DFT results

trigonal Ge$_{4}$Si$_{5}$C$_{3}$ [#156] / r2SCAN / near-Fermi-level density of states (DOS, window half-width ≈ 0.4 eV): 0.136 states/eV per atom